{"compound": "tetragonal Al2 Cu1 Y1 Zn1", "space_group": "I4mm, #107", "method": "PET-MAD-S 1.6 (machine-learned potential)", "shear modulus (Hill average) [GPa]": 48.46, "Young's modulus (Hill average) [GPa]": 122.3, "elastic constant C11 [GPa]": 151.0, "elastic constant C12 [GPa]": 32.32, "elastic constant C13 [GPa]": 69.99, "elastic constant C33 [GPa]": 124.9}